Calculated properties

According to DFT (PBEsol), trigonal scandium gallium nitride Sc₂GaN₃ (space group P-3m1, no. 164) (-2.4% strain along the [11-20] axis, no transverse cell relaxation) has an E_strain of 8.727 meV atom⁻¹ and a uniaxial stress (tension positive) of -10.97 GPa. When GaAs0.75Sb0.25 (alloy, F-43m) is measured, the band gap is 1.08 eV (film, 300 K, photoemission). According to DFT (PBEsol), Ga4SbAs3 (space group P-43m) (+3% uniaxial strain along [110]) (remark: doubtful: the gap is so narrow that the bands may be crossed or inverted) has a calculated band gap of 0.04 eV. At the DFT (r2SCAN) level, NiAs-type chromium antimonide (space group P6₃/mmc, no. 194) shows a magnetic moment per atom of 1.55 μB per atom. At the MACE-MPA-0 (machine-learned potential) level, Al4P3As (space group R3m) (remark: without LO-TO splitting) shows a highest Γ-point phonon frequency of 446 cm^-1.